Simulation summary

Task: estimate the r2SCAN+rVV10 result for K4SnGeSe6 in P1.
Answer: energy of formation -1.0 eV/atom

Task: estimate the r2SCAN+rVV10 result for orthorhombic La$_{4}$SnBiO in #63.
Answer: mean Bader charge (La) 1.30 e, mean Bader charge (Sn) -1.99 e, mean Bader charge (Bi) -1.77 e and mean Bader charge (O) -1.43 e